First-principles data

| formula | space group | theory | result |
|---|---|---|---|
| rhombohedral La3Pt2 | R-3 | r2SCAN | unscreened plasma energy of free electrons 2.11 eV; lowest plasmon 11.49 eV; plasmonic quality −ε1/ε2 at 633 nm 0.64; sunlight absorbed by an opaque piece 39 %; daylight through a 10 nm film 37 %; width of hyperbolic range 0.00 eV |
| tetragonal Li4BaAg2 | P4_2/mnm | r2SCAN | unscreened plasma energy of free electrons 3.70 eV; least unscreened plasma energy over polarisations 3.61 eV; lowest plasmon 4.80 eV; width of clear window above plasmon 0.00 eV; plasmonic quality −ε1/ε2 at 633 nm 2.1; sunlight absorbed by an opaque piece 27 % |
| orthorhombic Ni5CuAl6 | Cmmm | r2SCAN | unscreened plasma energy of free electrons 6.39 eV; least unscreened plasma energy over polarisations 6.04 eV; lowest plasmon 17.86 eV; sunlight absorbed by an opaque piece 37 %; daylight through a 10 nm film 34 %; width of hyperbolic range 0.00 eV |
| tetragonal Y5Ru3 | I4/mcm | r2SCAN | unscreened plasma energy of free electrons 2.21 eV; least unscreened plasma energy over polarisations 1.86 eV; lowest plasmon 10.49 eV; sunlight absorbed by an opaque piece 41 %; daylight through a 10 nm film 19 %; width of hyperbolic range 0.00 eV |
| orthorhombic Mg8Rh2Bi3 | Cmmm | r2SCAN | unscreened plasma energy of free electrons 3.29 eV; least unscreened plasma energy over polarisations 2.08 eV; lowest plasmon 12.92 eV; plasmonic quality −ε1/ε2 at 633 nm 0.12; sunlight absorbed by an opaque piece 42 %; daylight through a 10 nm film 25 % |
| orthorhombic MgAu4In | Cmmm | r2SCAN | unscreened plasma energy of free electrons 7.83 eV; least unscreened plasma energy over polarisations 7.60 eV; plasmonic quality −ε1/ε2 at 633 nm 1.8; sunlight absorbed by an opaque piece 22 %; daylight through a 10 nm film 35 %; width of hyperbolic range 0.00 eV |
| tetragonal Au6ZnGe | I4/mmm | r2SCAN | unscreened plasma energy of free electrons 6.46 eV; least unscreened plasma energy over polarisations 5.68 eV; plasmonic quality −ε1/ε2 at 633 nm 1.1; sunlight absorbed by an opaque piece 27 %; daylight through a 10 nm film 30 %; width of hyperbolic range 0.00 eV |
| monoclinic Y2Au2In3 | C2/m | r2SCAN | unscreened plasma energy of free electrons 4.02 eV; least unscreened plasma energy over polarisations 3.41 eV; lowest plasmon 11.96 eV; plasmonic quality −ε1/ε2 at 633 nm 0.31; sunlight absorbed by an opaque piece 38 %; daylight through a 10 nm film 25 % |
| CaLa2Au2 | P4/mbm | r2SCAN | unscreened plasma energy of free electrons 2.92 eV; lowest plasmon 11.16 eV; plasmonic quality −ε1/ε2 at 633 nm 0.69; sunlight absorbed by an opaque piece 37 %; daylight through a 10 nm film 41 %; width of hyperbolic range 0.00 eV |
| AuZn | P2/m | r2SCAN | unscreened plasma energy of free electrons 9.40 eV; least unscreened plasma energy over polarisations 9.22 eV; plasmonic quality −ε1/ε2 at 633 nm 1.0; sunlight absorbed by an opaque piece 18 %; daylight through a 10 nm film 27 %; width of hyperbolic range 0.00 eV |
| monoclinic Y5SnS5 | C2/m | r2SCAN+rVV10 | unscreened plasma energy of free electrons 2.84 eV; least unscreened plasma energy over polarisations 2.51 eV; lowest plasmon 1.02 eV; width of clear window above plasmon 0.06 eV; sunlight absorbed by an opaque piece 71 %; daylight through a 10 nm film 59 % |
| tetragonal Ta3Rh | P4/mmm | r2SCAN | unscreened plasma energy of free electrons 5.68 eV; least unscreened plasma energy over polarisations 4.84 eV; lowest plasmon 22.11 eV; plasmonic quality −ε1/ε2 at 633 nm 0.29; sunlight absorbed by an opaque piece 34 %; daylight through a 10 nm film 19 % |